At the r2SCAN level, ZrCaO$_3$ (R3c, no. 161) shows a mean phonon frequency (Ca) of 219 cm-1, a mean phonon frequency (Zr) of 231 cm-1 and a mean phonon frequency (O) of 401 cm-1.

At the r²SCAN+rVV10 level, AgYTeS (R-3m, no. 166) shows a mean phonon frequency (Ag) of 71 cm-1, a mean phonon frequency (Y) of 134 cm-1, a mean phonon frequency (Te) of 98 cm-1 and a mean phonon frequency (S) of 242 cm-1.

At the r2SCAN level, BiZnCa$_2$N (P4/mmm, no. 123) shows a mean phonon frequency (Ca) of 188 cm-1, a mean phonon frequency (Zn) of 121 cm-1, a mean phonon frequency (Bi) of 78 cm-1 and a mean phonon frequency (N) of 344 cm-1.

At the r2SCAN level, NiFeZr$_2$Sb$_2$ (I-42d, no. 122) shows a mean phonon frequency (Zr) of 179 cm-1, a mean phonon frequency (Fe) of 233 cm-1, a mean phonon frequency (Ni) of 196 cm-1 and a mean phonon frequency (Sb) of 155 cm-1.